First-principles data

Within rev-vdW-DF2, the band of the O-H stretch of OH bonded to Si and Zr (one mode per cell) at the reacting site before the step Zr-O-H* + HfCl4 → Zr-O-HfCl3* + HCl (earlier: ZrCl4 binds at O-H and loses Cl as HCl, then H2O replaces the grafted group's Cl with OH, releasing HCl (three times)) on α-cristobalite SiO2(101) surface with 4.9 single silanol groups per nm² (1.6 nm² cell) (remark: such values missed their lab check in r2SCAN+rVV10) is found to have a ν̃_harm of 3581 cm^-1.